Simulation summary

Q: What does r2SCAN meta-GGA give for RuPdAl$_2$ intermetallic (space group P4/mmm)?
A: The Drude plasma frequency is 5.32 eV, the Fermi-surface rms average of v$_F$ is 8.73 ×10⁵ m/s, the λ × ρ$_0$ is 15.5 ×10⁻¹⁶ Ω m², the plasma frequency along the direction where it is lowest is 4.47 eV, the Drude plasma energy (maximum over directions) is 5.69 eV and the ρλ product along the best axis is 13.1 ×10⁻¹⁶ Ω m².

Task: estimate the r2SCAN meta-GGA result for intermetallic ScRhPt6 (space group P4/mmm).
Answer: Drude plasma frequency 4.96 eV, Fermi-surface rms average of v$_F$ 3.88 ×10⁵ m/s, λ × ρ$_0$ 9.22 ×10⁻¹⁶ Ω m², plasma frequency along the direction where it is lowest 4.71 eV, Drude plasma energy (maximum over directions) 5.08 eV and ρλ product along the best axis 9.12 ×10⁻¹⁶ Ω m²

Q: What does r²SCAN+rVV10 give for Y$_8$As$_3$Se$_4$ (space group C2/m)?
A: The Drude plasma frequency is 2.90 eV, the Fermi-surface rms average of v$_F$ is 4.56 ×10⁵ m/s, the λ × ρ$_0$ is 29.7 ×10⁻¹⁶ Ω m², the plasma frequency along the direction where it is lowest is 2.72 eV, the Drude plasma energy (maximum over directions) is 3.11 eV and the ρλ product along the best axis is 26.8 ×10⁻¹⁶ Ω m².

Q: What does r2SCAN meta-GGA give for scandium titanium nitride (ScTi$_9$N$_9$) (space group P$\bar{1}$)?
A: The Drude plasma frequency is 3.18 eV, the Fermi-surface rms average of v$_F$ is 3.16 ×10⁵ m/s, the λ × ρ$_0$ is 16.8 ×10⁻¹⁶ Ω m², the plasma frequency along the direction where it is lowest is 2.77 eV, the Drude plasma energy (maximum over directions) is 3.49 eV and the ρλ product along the best axis is 14.4 ×10⁻¹⁶ Ω m².

Q: What does r2SCAN meta-GGA give for YRh2Ga3 (space group Cmcm)?
A: The Drude plasma frequency is 4.19 eV, the Fermi-surface rms average of v$_F$ is 5.60 ×10⁵ m/s, the λ × ρ$_0$ is 16.5 ×10⁻¹⁶ Ω m², the plasma frequency along the direction where it is lowest is 3.60 eV, the Drude plasma energy (maximum over directions) is 4.72 eV and the ρλ product along the best axis is 13.3 ×10⁻¹⁶ Ω m².

Task: estimate the r2SCAN meta-GGA result for YCoAl intermetallic (space group Pnma).
Answer: Drude plasma frequency 2.03 eV, Fermi-surface rms average of v$_F$ 2.00 ×10⁵ m/s, λ × ρ$_0$ 26.5 ×10⁻¹⁶ Ω m², plasma frequency along the direction where it is lowest 1.91 eV, Drude plasma energy (maximum over directions) 2.15 eV and ρλ product along the best axis 23.7 ×10⁻¹⁶ Ω m²

Q: What does r2SCAN meta-GGA give for LiAu$_2$Zn$_2$ intermetallic (space group C2/m)?
A: The Drude plasma frequency is 7.66 eV, the Fermi-surface rms average of v$_F$ is 11.9 ×10⁵ m/s, the λ × ρ$_0$ is 10.2 ×10⁻¹⁶ Ω m², the plasma frequency along the direction where it is lowest is 7.11 eV, the Drude plasma energy (maximum over directions) is 8.33 eV and the ρλ product along the best axis is 8.63 ×10⁻¹⁶ Ω m².

Task: estimate the r2SCAN meta-GGA result for TaW$_5$ intermetallic (space group C2/m).
Answer: Drude plasma frequency 6.25 eV, Fermi-surface rms average of v$_F$ 8.44 ×10⁵ m/s, λ × ρ$_0$ 11.6 ×10⁻¹⁶ Ω m², plasma frequency along the direction where it is lowest 6.14 eV, Drude plasma energy (maximum over directions) 6.35 eV and ρλ product along the best axis 11.2 ×10⁻¹⁶ Ω m²